With r²SCAN, we obtain for a neutral indium-on-lanthanum antisite (In_La) in La2Pt3InGa4 (P-4m2, No. 115) (30 atoms/cell) an electronic density of states near the Fermi level (within about 0.4 eV) of 0.484 states/eV per atom. With r²SCAN, we obtain for GdPdSb (P63mc) a computed band gap of 0.00 eV. Calculations on the (100) surface of Zn2SiO4 (I-42m) (7.1 Å film) with MACE-MPA-0 (machine-learned potential) yield an E_surf of 0.80 J/m2. With PET-OMat-S (machine-learned potential), we obtain for a neutral hafnium vacancy (V_Hf) in HfSn2S6 (P-3m1, No. 164) (36-atom supercell, elemental reference states) (remark: doubtful: it includes the strain energy of another functional's geometry) an E_f of 8.97 eV. Calculations on SrCF (C2/m, No. 12) with DFT-LDA yield a mean atomic volume of 16.6 A^3/atom. Calculations on Al4ZrSiO10 (Amm2, No. 38) with GGA-PBEsol (remark: doubtful) yield an electron effective mass of 2.58 m0. Calculations on FePd2Ni5 (I4/mmm, No. 139) with MACE-MPA-0 (machine-learned potential) yield a bulk modulus B of 195 GPa. Calculations on Sc5Se4S (Immm, No. 71) with GGA-PBEsol yield a mean atomic volume of 19.1 A^3/atom. Calculations on the (100) surface of KAgF5 (C2/m) (12.7 Å film) with r2SCAN+D3(BJ) yield a computed band gap of 0.00 eV. With MACE-MPA-0 (machine-learned potential), we obtain for Sr3PtAlIn2Sn2 (Amm2, No. 38) a formation enthalpy of -0.60 eV atom⁻¹. With PBEsol+DMFT, we obtain for La2Pd2PAsO2 (P4mm, No. 99) a max. long-lived d moment (PM state) of 0.019 Bohr magnetons, a highest instantaneous on-site magnetic moment of the d electrons of 0.805 Bohr magnetons and a QP mass enhancement of 1.021. With r2SCAN+rVV10, we obtain for a zirconium-on-vanadium substitution (Zr_V) (next to 1 Rh and 13 V) in V7Rh (I4/mmm, No. 139) (1 of 28 replaced) an energy of substitution of 1.54 eV.